DFT results

PBEsol predicts that monoclinic Cu2MgSiSSe3 [Cm, no. 8] has a lowest optical phonon frequency at Γ (imaginary shown as negative) of 57.25 1/cm.
r2SCAN+D3(BJ) predicts that tetragonal CO2 (carbon dioxide) [P42/mnm, no. 136] (under an applied pressure of 1.5 GPa) has a lowest optical phonon frequency at Γ (imaginary shown as negative) of 124.2 1/cm.
MACE-MPA-0 (machine-learned potential) gives monoclinic Mg6Te5Se [C2/m, no. 12] a lowest optical phonon frequency at Γ (imaginary shown as negative) of 52.79 1/cm.
PET-OMat-S (machine-learned potential) predicts that tetragonal SnNb2Ti [P42/mmc, no. 131] has a lowest optical phonon frequency at Γ (imaginary shown as negative) of 86.76 1/cm.
PBEsol predicts that tetragonal MoSiC2 [P-4m2, no. 115] has a lowest optical phonon frequency at Γ (imaginary shown as negative) of 195.3 1/cm.
MACE-MPA-0 (machine-learned potential) predicts that tetragonal In2Cd2AuRu [P4/mmm, no. 123] has a lowest optical phonon frequency at Γ (imaginary shown as negative) of 15.08 1/cm.
MACE-MPA-0 (machine-learned potential) gives RuPtNiAl [F-43m] a lowest optical phonon frequency at Γ (imaginary shown as negative) of 149.1 1/cm.
PBEsol gives Hg3Sn2Se2Te3 [C2/m] a lowest optical phonon frequency at Γ (imaginary shown as negative) of 31.13 1/cm.
PET-OMat-S (machine-learned potential) predicts that Sc4Pd2AgIn [R-3m] has a lowest optical phonon frequency at Γ (imaginary shown as negative) of 35.78 1/cm.
MACE-MPA-0 (machine-learned potential) predicts that Fe2Pd5 [C2/c] has a lowest optical phonon frequency at Γ (imaginary shown as negative) of 75.63 1/cm.
r2SCAN gives MgCd5Se2Te4 [P3m1] a lowest optical phonon frequency at Γ (imaginary shown as negative) of 18.91 1/cm.
rVV10 gives monoclinic C3H6N2S [P21/c, no. 14] (under an applied pressure of 1 GPa) (remark: doubtful: the cells may differ in a second way, such as a distortion that only some of them made, so their differences needn't come from the stated change) a lowest optical phonon frequency at Γ (imaginary shown as negative) of -57.98 1/cm.
SevenNet-0 (machine-learned potential) gives trigonal AgAuCl6 [P312, no. 149] a lowest optical phonon frequency at Γ (imaginary shown as negative) of 25.85 1/cm.
PBEsol predicts that tetragonal Mn5VTa4 [P4/mmm, no. 123] has a lowest optical phonon frequency at Γ (imaginary shown as negative) of 50.99 1/cm.
SevenNet-l3i5 (machine-learned potential) gives Re2IrNi3Ga2 [P-4m2] (remark: doubtful: it relaxed to a cell whose proportions differ from the given one's by over 8%) a lowest optical phonon frequency at Γ (imaginary shown as negative) of 60.22 1/cm.
GFN1-xTB (tight binding) predicts that orthorhombic AlIn4P4Sb [Imm2, no. 44] has a lowest optical phonon frequency at Γ (imaginary shown as negative) of -30.96 1/cm.